Calculated properties

crystal & symmetry & functional & formation energy [eV/atom] & measured \\
\hline
ε-FeO(OH) & - & r2SCAN+U+rVV10 & -1.49 & FeO(OH) (goethite (α), Pnma): formation enthalpy = -134.27 kcal/mol, or -1.4556 eV/atom (298 K) \\
Li$_{2}$AlMoO$_{4}$ & R$\bar{3}$m, #166 & DFT-HSE06 & -2.33 & - \\
CuHgSCl & Pmma, #51 & r2SCAN+D3 & -0.49 & - \\
Ti$_{3}$Ta$_{2}$Ni$_{2}$B$_{11}$ & Imm2, #44 & DFT-r2SCAN & -0.69 & - \\
KZr$_{2}$Ge$_{2}$Te$_{2}$ & I4/mmm, #139 & DFT-r2SCAN & -0.95 & - \\
B2C2N & R-3m & DFT-r2SCAN & -0.35 & - \\
BeF$_{2}$ & P6$_{1}$, #169 & DFT-r2SCAN & -3.49 & BeF2 (phase not stated): formation enthalpy = -1026.8 kJ/mol (298 K) \\
PaRu$_{2}$Os$_{2}$B$_{4}$ & P4$_{2}$, #77 & DFT-r2SCAN & -0.46 & - \\
V$_{5}$GeB$_{2}$ & I4/mcm, #140 & DFT-r2SCAN & -0.68 & - \\
Sc3Ti2C5 & R-3m & DFT-r2SCAN & -0.72 & - \\
Ca$_{2}$BC$_{2}$N$_{2}$(CN) & P1, #1 & DFT-r2SCAN & -0.39 & - \\
C$_{3}$S$_{2}$BrCl$_{3}$ & P2$_{1}$/m, #11 & r2SCAN+D4 & 0.00 & - \\